Calculations on the Ge_In-H complex near the amorphous Al2O3/bixbyite In2O3(001) interface (3.7 Å from interface 1, on the bixbyite In2O3 side) with r²SCAN (remark: one site in one model; shallow levels aren't counted) yield a most stable charge state from the valence-band maximum to the conduction-band minimum of bixbyite In2O3 of 2 e.